Calculations on a B interstitial (B_i) in zinc blende Si0.5Ge0.5 (an ordered alloy, charge 0, spin 1/2, about Cs symmetry, nucleus: Ge with 4 Si at 2.41 to 2.47 Å, 3.47 Å from the atom with the most spin) with DFT-HSE06 (remark: this charge is never the stable one; the isotropic part lacks core polarization) yield an isotropic ⁷³Ge hyperfine coupling a of -23.1 MHz and an axial ⁷³Ge hyperfine coupling b (A∥ = a + 2b) of 0.72 MHz.
Calculations on substitutional F on the O site (F_O) in alpha-quartz germanium dioxide in P3_121 (charge 0, spin 1/2, about C1 symmetry, nucleus: Ge with 3 O at 1.77 to 1.78 Å, with the most spin) with DD-PBE0 on HSE06 geometries (remark: this charge is never the stable one; the isotropic part lacks core polarization) yield an isotropic ⁷³Ge hyperfine coupling a of -774 MHz and an axial ⁷³Ge hyperfine coupling b (A∥ = a + 2b) of -20.5 MHz.
Calculations on the B–vacancy pair (B_Ge–V_Ge) in diamond-cubic germanium (at the measured lattice, charge 0, spin 1/2, about Cs symmetry, nucleus: Ge with 4 Ge at 2.45 to 2.48 Å, 5.95 Å from the atom with the most spin, mean of 2 alike) with PBEsol on HSE06 geometries (remark: sensitive to the k-mesh; rough, as it's sensitive to the k-mesh; the isotropic part lacks core polarization) yield an isotropic ⁷³Ge hyperfine coupling a of -15.6 MHz and an axial ⁷³Ge hyperfine coupling b (A∥ = a + 2b) of -1.00 MHz.
Calculations on the Ge-Zn pair (Ge_Si–Zn_Si) in diamond cubic silicon in Fd-3m (charge -1, spin 1/2, about Cs symmetry, nucleus: Ge with 3 Si at 2.38 to 2.39 Å and 1 Zn at 2.55 Å, part of the defect and with the most spin) with DFT-HSE06 (remark: sensitive to the k-mesh; the isotropic part lacks core polarization) yield an isotropic ⁷³Ge hyperfine coupling a of -55.9 MHz and an axial ⁷³Ge hyperfine coupling b (A∥ = a + 2b) of -18.4 MHz.
Calculations on substitutional Ge on the N site (Ge_N) in β-silicon nitride in P6_3/m (charge -2, spin 1/2, on the N site with 3 Si at a mean 1.74 Å, about Cs symmetry, nucleus: Ge with 3 Si at 2.19 to 2.22 Å, part of the defect, 2.19 Å from the atom with the most spin) with DD-PBE0 on HSE06 geometries (remark: this charge is never the stable one; the isotropic part lacks core polarization) yield an isotropic ⁷³Ge hyperfine coupling a of 2.23 MHz and an axial ⁷³Ge hyperfine coupling b (A∥ = a + 2b) of 0.21 MHz.